Calculated properties

SbPO₄ (space group Cmcm, No. 63)
functional: PBEsol
computed E_gap: 3.67 eV